Calculated properties

Within r²SCAN, Ir2NiCo (space group I-4m2) is found to have a bulk modulus B of 286 GPa.